DFT results

Within a collision-limit estimate on PBE0-D3(BJ), the gas-phase reaction Ni(PMe3)3 → Ni(PMe3)2 + PMe3 (remark: not checked against measurements) is found to have an upper bound on log10(k∞/s⁻¹) at 200 °C of 2.1, an upper bound on log10(k∞/s⁻¹) at 300 °C of 4.9 and an upper bound on log10(k∞/s⁻¹) at 400 °C of 6.9.

gaseous SiF3(Me-amd)⁺ (doublet, cation of: (N,N'-dimethylacetamidinato)trifluorosilane) was studied in ωB97X-D3(BJ), where its Hirshfeld partial charge on silicon equals 0.62 e, its algebraically smallest Hirshfeld charge of an individual fluorine atom equals -0.18 e, its maximum Hirshfeld partial charge among the F atoms equals -0.17 e, its Hirshfeld charge on the N,N'-dimethylacetamidinato ligand equals 0.91 e, its spin population (Hirshfeld) of the silicon atom equals 0.02 and its Hirshfeld spin population ρ_spin of each F equals 0.00.